Crystal & Symmetry & Theory & Calculated E$_g$ [eV] \\
\hline
Cl$_6$SnTl$_2$ & Fm-3m & HSE06 & 3.65 \\